{"formula": "amorphous Al₂O₃ with 7.2 OH/nm²", "case": "reaction Mo(CO)6 → Mo(CO)5* + CO at a full inhibitor layer of HCOOH (bound by HCOOH + OH* → CHO2* + H2O; 4.5 per nm²), less one molecule per cell,, 1.11 nm² surface unit cell", "xc": "r2SCAN+rVV10", "remark": "not checked against measurements; one patch of a glass that a learned potential made; the slab has a lower form", "transition-state energy referenced to the reactants at infinite separation [eV]": 0.82, "activation energy Ea referenced to the adsorbed state [eV]": 1.50, "energy of the adsorbed products relative to the separated reactants [eV]": 0.69, "reaction energy from the separated reactants to the separated products [eV]": 0.86}
{"formula": "amorphous In-Ga-Zn oxide (In:Ga:Zn = 2:1:2)", "case": "Zn atom (bonded to 4 O; 3.68 Å from the defect) at an O vacancy (charge 0; the missing O was bonded to 1 In, 1 Ga and 1 Zn; nearest metals Ga at 1.5 Å, Zn at 1.6 Å, In at 2.2 Å, Zn at 3.3 Å and Zn at 3.4 Å)", "xc": "r2SCAN meta-GGA", "remark": "such values missed their lab check; a learned potential made the glass", "QCC C_Q for Zn-67 [MHz]": -20.8, "quadrupolar asymmetry parameter ηQ": 0.79}
{"formula": "clean TiN(100)", "case": "reaction RuO4 → RuO3* + O* at a full inhibitor layer of pyrrole (bound by pyrrole → C4H4N* + ½ H2; 3.9 per nm²), less one molecule per cell,, at a gas pressure of 10 Pa, in a 1.78 nm² simulation cell", "xc": "transition-state theory on r2SCAN+rVV10", "remark": "not checked against measurements; an unconfirmed saddle; other bonds change too; the inhibitors move aside, over an unknown barrier; with estimated vibrations", "common logarithm of the rate coefficient for the reverse process (per second) at 250 °C": -10.2}
{"formula": "H loss from adsorbed CNH to give CN* and H* on β-Mo₂N(001) with Mo/N termination", "xc": "harmonic transition-state theory on rev-vdW-DF2", "remark": "this method missed its lab check on barriers; the program warned about an electronic state", "log10(kf/s⁻¹) at 200 °C": 5.7, "log10(kf/s⁻¹) at 300 °C": 7.0, "log10(kf/s⁻¹) at 400 °C": 8.0}
{"formula": "amorphous HfO₂ with 6.7 OH/nm²", "case": "tetrakis(ethylmethylamido)hafnium adsorbed on a full inhibitor layer of butylphosphonic acid (bound by BuPO3H2 + OH* → PC4H10O3* + H2O; 3.3 per nm²), 1.19 nm² surface unit cell", "xc": "r2SCAN+rVV10", "remark": "not checked against measurements; one patch of a glass that a learned potential made", "molecular E_ads, negative for exothermic adsorption [eV]": -0.80}
{"formula": "Nb-O bond-breaking step in wet etching of Nb₂O₅ (modeled by the NbO(OH)₂-ONbO(OH)₂ cluster) by liquid water", "case": "hydrolysis in pure water, 3 additional explicit water molecules", "xc": "PBE0-D3(BJ)/SMD//B3LYP-D4", "remark": "this method missed its lab check; the change with temperature is unreliable; the metal has fewer neighbors than in many solids, so may react far more easily than its film; the metal may hold too few waters; ωB97M-V's barriers on metals are below measured ones; forms with a further bridge, which can be much lower, were left out", "log₁₀(k_TST/s⁻¹) per bond (pure H₂O, 80 °C)": 6.5, "log₁₀(k_TST/s⁻¹) per bond (pure H₂O, 160 °C)": 6.0}
{"formula": "adsorbate-free Ru(0001)", "case": "surface Ru atom (bonded to 9 Ru, and to Ti of the adsorbate; level with the adsorbate-free surface's top heavy atom; one of 2 alike) beside the adsorbed product of the step TiCl3* → TiCl2* + Cl* (earlier: TiCl4 dissociates at its bond to Cl), coverage = 0.99/nm2", "xc": "r2SCAN+rVV10", "remark": "the product may have lower forms", "smallest bond length d(Ru–Ru) [Å]": 2.57, "largest bond length d(Ru–Ru) [Å]": 2.85, "Ru–Ti bond length to the adsorbate [Å]": 2.36}
{"formula": "beta-Si3N4", "sg": "P63/m", "case": "As on Si's site, charge -1, As relaxed off the site, like an interstitial beside a vacancy", "xc": "r2SCAN + T-matrix", "remark": "not checked against measurements; the defect's scattering is probably a little low; a weak resonance can come from the cell's size; this method makes the pure crystal's conductivity far too high", "phonon-scattering resonance frequency f_res [THz]": 4.4}